First-principles data

ZnCu2 [I4/mmm], +2% biaxial strain in the (001) plane, other dimensions held by PET-MAD-S 1.6 (machine-learned potential) => lowest zone-center optical phonon frequency (negative if imaginary) 174.1 cm^-1
Mg3La [Fm-3m] by PBE => lowest zone-center optical phonon frequency (negative if imaginary) 161.0 cm^-1
Ge5Si [Imm2], +1.5% biaxial strain in the (001) plane by Tersoff (force field) => lowest zone-center optical phonon frequency (negative if imaginary) 131.5 cm^-1
Ta2TiRuO8 [P2/m] by SevenNet-l3i5 (machine-learned potential) => lowest zone-center optical phonon frequency (negative if imaginary) 59.97 cm^-1
Ti3CN2 [P-3m1] by LDA => lowest zone-center optical phonon frequency (negative if imaginary) 192.6 cm^-1
MoOS [F-43m] by PBE => lowest zone-center optical phonon frequency (negative if imaginary) 245.8 cm^-1
Pt2Ni2GeSi3 [Pm] by PET-OMat-S (machine-learned potential) => lowest zone-center optical phonon frequency (negative if imaginary) 63.71 cm^-1
diamond (carbon), +1% biaxial strain in the (110) plane by PBEsol+D3(BJ) => lowest zone-center optical phonon frequency (negative if imaginary) 1281 cm^-1
ScI3O9 [P63] by r2SCAN (remark: doubtful: this method may have relaxed the cell to another structure than the given one) => lowest zone-center optical phonon frequency (negative if imaginary) 42.29 cm^-1, average electronic part of the relative permittivity 3.628
HgTl2Te4 [I-4] by PET-OMAD-S (machine-learned potential) => lowest zone-center optical phonon frequency (negative if imaginary) 33.30 cm^-1
CoAgAl2 [P4/mmm], -1% biaxial strain in the (001) plane by PBEsol => lowest zone-center optical phonon frequency (negative if imaginary) 87.03 cm^-1
Ba2HfPbO6 [P4/mmm] by SevenNet-0 (machine-learned potential) => lowest zone-center optical phonon frequency (negative if imaginary) 69.21 cm^-1
Li3ScAs2Mo2O14 [P-1] by MACE-MPA-0 (machine-learned potential) => lowest zone-center optical phonon frequency (negative if imaginary) 72.43 cm^-1
rocksalt lead selenide [Fm-3m], -1% biaxial strain in the (001) plane by revTPSS => lowest zone-center optical phonon frequency (negative if imaginary) 56.66 cm^-1
Ni2Cu3Al3 [P-6m2] by EAM (force field) => lowest zone-center optical phonon frequency (negative if imaginary) -66.67 cm^-1
Ca3ZnSe4 [Pm-3m] by PBEsol => lowest zone-center optical phonon frequency (negative if imaginary) -105.5 cm^-1
BiNbBr8 [C2/m] by PBE+D3(BJ) => lowest zone-center optical phonon frequency (negative if imaginary) 32.04 cm^-1
ordered GaP0.5As0.5 [R3m], on the lattice of In2PAs by PET-OMat-S (machine-learned potential) => lowest zone-center optical phonon frequency (negative if imaginary) 73.80 cm^-1
MoSe2, sheet, +0.5% uniaxial strain in its plane, at right angles to a shortest lattice vector by PBE => lowest zone-center optical phonon frequency (negative if imaginary) 161.3 cm^-1
Ag2InSbO5 [P4mm] by CHGNet 0.3.0 (machine-learned potential) => lowest zone-center optical phonon frequency (negative if imaginary) 23.01 cm^-1
hafnium silicate (HfSiO4) [F-43m] by PET-MAD-S 1.6 (machine-learned potential) => lowest zone-center optical phonon frequency (negative if imaginary) -35.39 cm^-1
GaPSe4 [I-4], -3.6% biaxial strain in the (001) plane by PBE => lowest zone-center optical phonon frequency (negative if imaginary) 50.94 cm^-1, average electronic part of the relative permittivity 7.464, long-wavelength index of refraction (isotropic average) 2.732
HfNF [F-43m], -3.6% uniaxial strain along [111] by PBEsol => lowest zone-center optical phonon frequency (negative if imaginary) 244.9 cm^-1, average electronic part of the relative permittivity 6.124
Al4PAsSb2 [Ama2] by MACE-MPA-0 (machine-learned potential) => lowest zone-center optical phonon frequency (negative if imaginary) 61.09 cm^-1
Ag3CuIn8 [C222] by PET-MAD-S 1.6 (machine-learned potential) => lowest zone-center optical phonon frequency (negative if imaginary) 30.15 cm^-1
Ga4SbP4As [R3m] by GFN1-xTB (tight binding) => lowest zone-center optical phonon frequency (negative if imaginary) -36.44 cm^-1
Pt3Cu3Al2 [R-3m] by PET-OMat-S (machine-learned potential) => lowest zone-center optical phonon frequency (negative if imaginary) 38.59 cm^-1
Cs2TiCl3Br3 [R3m] by PBEsol => lowest zone-center optical phonon frequency (negative if imaginary) 39.05 cm^-1, average electronic part of the relative permittivity 3.690
Cs4InVP4 [I222] by PBE => lowest zone-center optical phonon frequency (negative if imaginary) 29.67 cm^-1
cesium hexachlorogermanate (Cs2GeCl6) [Fm-3m] by PBE => lowest zone-center optical phonon frequency (negative if imaginary) 51.05 cm^-1
HfSnS4 [P21/c] by PET-OMat-S (machine-learned potential) => lowest zone-center optical phonon frequency (negative if imaginary) 39.07 cm^-1
zinc selenide (ZnSe), -1% biaxial strain in the (001) plane by PBEsol => lowest zone-center optical phonon frequency (negative if imaginary) 211.5 cm^-1